When crystalline InGaZnO4 (R3m) containing 4.9×10²⁰ cm⁻³ of substitutional W on 4% of the Ga positions (Ga–Zn layer-segregated crystal, periodically repeated neutral dopant, fixed undoped r2SCAN cell, 3m-symmetric site, no spin–orbit coupling) is calculated with LAK on r²SCAN geometries (remark: not checked against measurements; another form is close in energy, and other methods may prefer it), the band velocity at the Fermi surface normalized to the undoped band's (corrected for the dopant array's band folding) is 0.99, the band-unfolding weight on the Fermi surface is 99 %, the fraction of the band's weight on tungsten at the Fermi surface is 0.4 % and the percentage contribution of the replaced atom to the undoped band at the Fermi level is 0.7 %.

When a N-on-O substitution in cassiterite (SnO2) (spin-polarized, total moment 2 μB at charge state +3 and 1 μB at charge state +2) is calculated with DFT-r2SCAN (remark: it has rearranged away from the named sites; one charge is never the lowest (negative U); one charge would lose its carrier to a band), the ΔQ (+3/+2) is 3.16 amu^½ Å and the ΔR_max between charge states +3 and +2 is 0.30 angstrom.

When an O atom (bonded to 3 Zn at 1.92 to 1.98 Å) in amorphous gallium-zinc oxide (1:5 Ga:Zn) (sample 7, generated by quenching, no defect introduced) is calculated with LAK on r²SCAN geometries (remark: such values missed their lab check; a learned potential made the glass), the ¹⁷O C_Q is 3.51 MHz.

When an W atom inserted into amorphous HfO2 (q = +5 e, averaged over the simulation cells) is calculated with DFT-r2SCAN (remark: a learned potential made the glass), the atoms-in-molecules charge of W in the pre-migration state is 2.76 e, the total magnetization at the starting point of the migration path is 1 Bohr magnetons, the NN distance of W (initial state, IS, of the migration path) is 1.83 angstrom and the glass strain energy at the initial minimum of the migration path is 12.12 eV.

We ran HSE06 on r²SCAN geometries on bulk AlAs (F-43m) in which Be substitutes for 6.25% of the Al (N_Be = 1.4×10²¹ cm⁻³) (periodic neutral impurities, r2SCAN lattice of the undoped host, spin-orbit coupling neglected) (remark: not checked against measurements) and found that its free-hole count per dopant is 1 and its calculated forbidden energy gap of the dopant-free host is 2.085 eV.

We ran rev-vdW-DF2 on an ordered monolayer of the aminosilane C10H12F5NSi (O-H* + R-SiMe2(NMe2) → O-SiMe2R* + HNMe2, R = pentafluorophenyl) on α-quartz SiO2(0001) surface with a geminal silanol density of 9.7 nm⁻² (Γ = 3.25 molecules nm⁻², 2/cell) (remark: includes a rearrangement of the surface) and found that its mean molecule–substrate bond count is 1 per molecule and its mean bond length between adsorbate Si and surface O is 1.69 angstrom.

We ran B2GP-PLYP-D3(BJ)//ωB97X-D3(BJ) on the gas-phase dissociative electron attachment e⁻ + BMe2(dmae) → BMe2 + dmae⁻ (dmae: 2-dimethylaminoethoxo) (remark: not checked against measurements) and found that its thermochemical threshold at 0 K is 4.13 eV.

When a Zn atom (bonded to 5 O; 3.70 Å from the defect) at an O vacancy holding one H (charge +1; as H on metal; the missing O was bonded to 5 Zn; nearest metals Zn at 1.9 Å, Zn at 2.0 Å, Zn at 2.1 Å, Zn at 2.4 Å and Zn at 2.5 Å) in amorphous indium-zinc oxide (1:2 In:Zn) is calculated with DFT-r2SCAN (remark: such values missed their lab check; a learned potential made the glass), the QCC C_Q for Zn-67 is -32.2 MHz and the asymmetry parameter η of the electric field gradient tensor is 0.53.

When an O atom (bonded to 4 In; 3.95 Å from the defect) at interstitial H (charge -1; as H on metal; nearest metals Zn at 1.7 Å, In at 1.8 Å, In at 2.8 Å, In at 2.8 Å and Ga at 3.4 Å) in amorphous In-Ga-Zn oxide (In:Ga:Zn = 3:1:2) is calculated with LAK on r²SCAN geometries (remark: such values missed their lab check; a learned potential made the glass; usually not the lowest form at this charge), the ¹⁷O C_Q is 3.28 MHz.

We ran r²SCAN+rVV10 on the band of the antisymmetric deformation of CH3 bonded to C (mixed with the antisymmetric deformation of CH3 bonded to N; scissor of CH2 bonded to C and N; 9 modes per cell) at the reacting site after the step Hf(NEtMe)4 → Hf(NEtMe)3* + NEtMe* on clean p(2×2)-reconstructed Ge(100) surface with asymmetric dimers (1.3 nm² supercell) (remark: the product may have lower forms) and found that its intensity-weighted mean harmonic frequency is 1468 cm⁻¹ and its harmonic wavenumber ν̃ of the deuterated analogue (D instead of H) is 1055 cm⁻¹.

When a C atom (bonded to H and 2 C; one of 3 alike) of intact adsorbed pyridine on InGaZnO4 (amorphous, 6.9 surface OH per nm²) (0.86 nm⁻² coverage) is calculated with HSE06 ΔSCF on r²SCAN+rVV10 geometries (remark: not checked against measurements; one small patch, and a learned potential made the glass; the surface is metastable, as it has a lower form; a bond of the surface opens), the C 1s core-level shift with respect to C with H and 2 C neighbors in free pyridine, mean over 3 such atoms is -0.50 eV.

When a single Fe adatom at a type-A step edge (square microfacet) of Pd(111) is calculated with RPBE (remark: the adatom is metastable, as it's lower once it enters or rearranges the surface; the slab's magnetism may be an artefact), the energy change for attachment to the step from the lower terrace, relative to the terrace site is -0.865 eV.